Formula	System	Functional	Remark	Transition level above valence band of Si0.25Ge0.75 (+2/0) [eV]
Ge dangling bond (backed by two Ge and one Si) with added SH near the interface of SiO2 on relaxed Si0.25Ge0.75(001)	0.5 Å into the Si0.25Ge0.75 from interface 2	HISS	one site in one model; one charge is only metastable; a lower structure may be missing; the passivant also bonds to other atoms; its depth differs with its charge; the same calculation in HSE06 missed its lab check	-0.54